Computed values

DFT-PBEsol gives MgZn5S4Se2 in P3m1 a mean electron effective mass of 0.15 m_e. rMS-RPBEl predicts that PdNi2AgIn2 in Cmmm has a density of states within about 0.2 eV of the Fermi level of 0.625 states/eV per atom. DFT (LDA) predicts that Al2MoNi in P4mm, tetragonal has a formation energy of -0.17 eV/atom. DFT (LDA) predicts that Al3BP4 in Pmm2 has a volume of 17.7 Å³/atom.